{"compound": "ScInAl2O6", "space_group": "Cm", "method": "PBEsol", "calculated Eg (direct) [eV]": 3.244}
{"compound": "MgPb3S2SeTe", "space_group": "I4mm", "system": "-0.8% [110] uniaxial strain", "method": "r2SCAN0", "calculated Eg (direct) [eV]": 2.151, "median energy of optical excitations [eV]": 4.600}